Si: the Si(001) surface with 1 B and 2 Si added, structure af6b83 was studied in PBEsol, where its energy from the start equals -2.34 eV.